| Compound | Space group | System | Functional | Remark | Result |
|---|---|---|---|---|---|
| ThCr2Si2-type ScCo2Si2 (1 0 0) | - | 5.6 Å thick layer | PBEsol | - | density of states within about 0.2 eV of the Fermi level 0.759 states/eV per atom |
| MgAg3 | I4/mmm, No. 139 | - | PBEsol | - | density of states within about 0.2 eV of the Fermi level 0.285 states/eV per atom; mean Fermi velocity 12.84 10⁵ m/s |
| NiAs-type CrSe | P63/mmc | (10-10) surface, 9.8 Å film | PBE | not the ground state | density of states within about 0.2 eV of the Fermi level 0.415 states/eV per atom; spin polarisation near the Fermi level 65.42 %; largest spin moment on one atom 3.695 μB |
| Fe2PtNi | Pmmm, No. 47 | - | PBE | - | density of states within about 0.2 eV of the Fermi level 0.596 states/eV per atom; mean Fermi velocity 4.353 10⁵ m/s; spin polarisation near the Fermi level -47.05 %; largest spin moment on one atom 2.726 μB |
| Mn2Fe3 | C2/m, No. 12 | - | PBEsol | - | density of states within about 0.2 eV of the Fermi level 1.259 states/eV per atom; spin polarisation near the Fermi level 50.26 %; largest spin moment on one atom 2.065 μB |
| TiMo | - | (010) film, about 12 Å thick ({110} on the underlying cubic axes) | r2SCAN | - | density of states within about 0.2 eV of the Fermi level 1.155 states/eV per atom |
| ZrGa2-type TiAl2 (1 0 0) | - | 9.8 Å thick layer | r2SCAN | - | density of states within about 0.2 eV of the Fermi level 0.585 states/eV per atom |
| NbSTe | R3m, No. 160 | 2D sheet, 4 layers thick | LDA | - | density of states within about 0.2 eV of the Fermi level 1.009 states/eV per atom |
| Nb | - | (001) film, about 12 Å thick | LDA | - | density of states within about 0.2 eV of the Fermi level 1.315 states/eV per atom |
| TaWN2 (1 0 0) | Imm2, No. 44 | 8.8 Å thick layer | PBEsol | - | density of states within about 0.2 eV of the Fermi level 0.367 states/eV per atom |
| Mn3Ir | - | (0001)-oriented film, roughly 8 Å in thickness, outermost Mn sites occupied by Al | PW91 | - | density of states within about 0.2 eV of the Fermi level 0.919 states/eV per atom |
| La | - | (0001)-oriented film, ~9 Å thick | PBE | doubtful: the average over energy may be far from the value at the Fermi level itself, and can even change the other way | density of states within about 0.2 eV of the Fermi level 2.493 states/eV per atom |